With HSE06 on r²SCAN geometries, we obtain for a Ga atom (bonded to 4 O; 3.21 Å from the defect) at an O vacancy (charge 0; the missing O was bonded to 1 In and 2 Ga; nearest metals In at 1.5 Å, Ga at 1.9 Å, In at 3.2 Å, Ga at 3.2 Å and Ga at 3.4 Å) in amorphous In-Ga oxide (In:Ga = 2:1) (remark: such values missed their lab check; a learned potential made the glass; includes a lasting rearrangement of the glass) a quadrupole coupling C_Q of ⁷¹Ga of 17.7 MHz.

Calculations on a Ga atom (bonded to 4 O; 3.64 Å from the defect) at interstitial H (charge -1; as H on metal; nearest metals Ga at 1.7 Å, In at 1.8 Å, Ga at 2.7 Å, In at 3.1 Å and Ga at 3.3 Å) in non-crystalline In-Ga oxide of metal composition In:Ga = 1:1 with HSE06 on r²SCAN geometries (remark: such values missed their lab check; a learned potential made the glass; usually not the lowest form at this charge; includes a lasting rearrangement of the glass; the sign means little, as η is near 1) yield a quadrupole coupling C_Q of ⁷¹Ga of -21.8 MHz.

With DFT-r2SCAN, we obtain for a Ga atom (with a share of the trapped electrons; neighbours O at 1.89, 1.95 and 2.01 Å; nearest metal In at 2.78 Å; 1.53 Å from the defect) at an O vacancy (charge 0; the missing O was bonded to 3 Ga; nearest metals Ga at 1.5 Å, In at 2.2 Å, Ga at 2.8 Å, Ga at 2.9 Å and Ga at 3.4 Å) in amorphous In-Ga oxide (In:Ga = 1:2) (remark: such values missed their lab check; a learned potential made the glass) a quadrupole coupling C_Q of ⁷¹Ga of 23.7 MHz and a field-gradient asymmetry η of 0.55.

With HSE06 on r²SCAN geometries, we obtain for a Ga atom (bonded to 5 O; 3.61 Å from the defect) at an O vacancy with one H 2.6 Å away (charge -1; as H on metal; the missing O was bonded to 1 In and 2 Ga; the metals nearest to the vacant site are Ga at 1.4 Å, In at 1.9 Å, Ga at 2.1 Å, Zn at 3.1 Å and Ga at 3.4 Å) in amorphous In-Ga-Zn oxide (In:Ga:Zn = 1:4:1) (remark: such values missed their lab check; a learned potential made the glass; metals trap two of the electrons, and in HSE06 such forms are almost never as stable as charge +1) a quadrupole coupling C_Q of ⁷¹Ga of 26.1 MHz.

With DFT-r2SCAN, we obtain for a Ga atom (bonded to 4 O; 3.60 Å from the defect) at an O vacancy (charge +2; the missing O was bonded to 3 Ga; nearest metals Ga at 1.9 Å, Ga at 2.2 Å, Ga at 2.9 Å, Ga at 3.0 Å and Ga at 3.2 Å) in am-Ga2O3 (remark: such values missed their lab check; a learned potential made the glass; includes a lasting rearrangement of the glass) a quadrupole coupling C_Q of ⁷¹Ga of 11.4 MHz and a field-gradient asymmetry η of 0.63.

With LAK on r²SCAN geometries, we obtain for a Ga atom (bonded to 4 O; 3.71 Å from the defect) at an O vacancy holding two H (charge +2; as one H on metal and a hydroxyl; the missing O was bonded to 1 In and 2 Ga; nearest metals Ga at 1.8 Å, Ga at 1.9 Å, In at 2.3 Å, Ga at 3.1 Å and Ga at 3.3 Å) in non-crystalline In-Ga oxide of metal composition In:Ga = 1:5 (remark: such values missed their lab check; a learned potential made the glass) a quadrupole coupling C_Q of ⁷¹Ga of 31.7 MHz.

With LAK on r²SCAN geometries, we obtain for a Ga atom (bonded to 4 O; 3.81 Å from the defect) at an O vacancy with one H 3.5 Å away (charge -1; as H on metal; the missing O was bonded to 3 In and 1 Ga; the metals nearest to the vacant site are In at 1.6 Å, In at 1.8 Å, In at 2.2 Å, Zn at 3.5 Å and Ga at 3.6 Å) in am-InGaZnO4 (remark: such values missed their lab check; a learned potential made the glass; metals trap two of the electrons, and in HSE06 such forms are almost never as stable as charge +1; the sign means little, as η is near 1) a quadrupole coupling C_Q of ⁷¹Ga of -15.0 MHz.

Calculations on a Ga atom (bonded to 5 O at 1.86 to 2.08 Å) in non-crystalline Ga-Zn oxide of metal composition Ga:Zn = 5:1 (non-defective cell, melt-quench realization 5) with LAK on r²SCAN geometries (remark: such values missed their lab check; a learned potential made the glass) yield a quadrupole coupling C_Q of ⁷¹Ga of -19.4 MHz.